{"formula": "hydroxylated monoclinic HfO2(-111), with 2.3 terminal OH and 2.3 bridging OH per nm²", "case": "surface O atom (bonded to 3 Hf, and to W of the adsorbate; 1.3 Å below the adsorbate-free surface's top heavy atom) beside the adsorbed product of the step O-H* + W(NtBu)2(NMe2)2 → O-W(NtBu)2(NMe2)* + HNMe2, coverage 0.76 per nm²", "xc": "r2SCAN on r2SCAN+rVV10 geometries", "remark": "the product may have lower forms", "net Bader charge of the oxygen atom in the ground state [e]": -1.35, "net Bader charge of the core-ionized oxygen atom, core-hole charge included [e]": -0.83}